According to HSE, KSrZr$_2$O$_6$ (P4/mmm) has a density of states within about 0.2 eV of the Fermi energy of 0.448 states/eV per atom. According to r2SCAN+SOC, Pt$_2$AgAu (P2/m) (+2% biaxial (001) strain at constant perpendicular cell length) has a density of states within about 0.2 eV of the Fermi energy of 0.507 states/eV per atom, an average electron speed at the Fermi level of 5.578 10⁵ m/s, a strain energy of 17.43 meV/atom and a mean biaxial stress (tension positive) of 8.105 GPa. According to LAK, Nb$_2$TiSiC$_4$ (P3m1) has a density of states within about 0.2 eV of the Fermi energy of 0.444 states/eV per atom. According to r²SCAN, LaScPtSi$_2$ (I$\bar{4}$m2) has a density of states within about 0.2 eV of the Fermi energy of 0.280 states/eV per atom, an orientationally averaged unscreened plasma frequency of 2.261 eV, an intraband plasma energy for polarisation parallel to the basal plane of 2.305 eV, a c-axis unscreened plasma energy of 2.171 eV, an orientationally averaged ρλ figure of merit of 41.20 10⁻¹⁶ Ω m² and a product of resistivity and electron mean free path in the ab plane of 40.45 10⁻¹⁶ Ω m². According to r²SCAN, IrPd$_3$Zn$_4$ (P4/mmm) has a density of states within about 0.2 eV of the Fermi energy of 0.241 states/eV per atom. At the GGA-PBEsol level, SrCdZn$_2$In (Imm2) shows a density of states within about 0.2 eV of the Fermi energy of 0.461 states/eV per atom, an orientationally averaged unscreened plasma frequency of 6.058 eV and an orientationally averaged ρλ figure of merit of 11.69 10⁻¹⁶ Ω m². At the PBEsol+SOC level, Fe$_5$Li (P4/mmm) shows a density of states within about 0.2 eV of the Fermi energy of 0.831 states/eV per atom, a maximum spin magnetic moment on a single atom of 2.526 μB and a magnitude of the largest atomic orbital magnetic moment of 0.056 μB. According to HSE, W$_3$Ge (Pm$\bar{3}$n) (lattice fixed to that of Cr$_3$Ge) has a density of states within about 0.2 eV of the Fermi energy of 0.240 states/eV per atom. At the PBEsol+SOC level, SrPt3Al2 (P6/mmm) shows a density of states within about 0.2 eV of the Fermi energy of 0.277 states/eV per atom. At the DFT-LDA level, ZrMo$_2$C (Cmmm) (lattice fixed to that of ZrTa$_2$C) shows a density of states within about 0.2 eV of the Fermi energy of 0.977 states/eV per atom and an average electron speed at the Fermi level of 3.034 10⁵ m/s. According to WC, L12 Ni3Sn (Pm-3m) has a density of states within about 0.2 eV of the Fermi energy of 0.693 states/eV per atom and an average electron speed at the Fermi level of 1.464 10⁵ m/s. At the r²SCAN level, Sr$_2$Mg$_2$Au$_2$Si$_3$Ge (C2) shows a density of states within about 0.2 eV of the Fermi energy of 0.236 states/eV per atom.